Calculated properties

Ti4Ni15Pd (#123)
functional: DFT-r2SCAN
V/N: 11.4 A^3/atom

Ba4Sb3 (I-43d), 121Sb Mössbauer spectrum
functional: r²SCAN+rVV10
δ(Sb) relative to InSb: 0.75 mm/s
nuclear quadrupole coupling constant of antimony: -0.95 mm/s
electric field gradient Vzz at Sb: 2.17 ×10²¹ V/m²
EFG asymmetry parameter η at the Sb site: 0.00

C12H14CoN4O5Se2 (#2)
functional: DFT-HSE06
calculated minimum direct band gap: 2.30 eV

MoMnCo2 (#225)
functional: DFT-r2SCAN
volume-specific absorption cross-section σ_abs/V of a small sphere in H₂O (400–700 nm): 6.8 μm²/μm³
volume-specific absorption cross-section σ_abs/V of a small sphere in H₂O (700–1350 nm): 2.5 μm²/μm³